Calculated properties

Task: estimate the r²SCAN on HSE06 geometries result for Lu on Hf's site next to interstitial Li in monoclinic HfO2 (P21/c) (charge +1, spin 1/2, about C1 symmetry, nucleus: O with 3 Hf at 2.05 to 2.15 Å, 2.7 Å from the atom with the most spin).
Answer: quadrupole coupling eQVzz/h of ¹⁷O 0.81 MHz and net spin on the atom (in its Voronoi cell) 0.059 electrons

Q: What does PBEsol on HSE06 geometries give for Ga on Hf's site next to La on Zr's site in HfZrO4 (Pc) (polar orthorhombic phase, Hf and Zr in alternate (001) planes, charge -1, spin 1/2, about C1 symmetry, nucleus: O with 1 Ga at 1.93 Å, 1 Zr at 2.10 Å, 1 O at 2.13 Å and 1 La at 2.43 Å, 2.13 Å from the atom with the most spin) (remark: this charge is never the stable one; the sign means little, as η is near 1)?
A: The quadrupole coupling eQVzz/h of ¹⁷O is -5.04 MHz.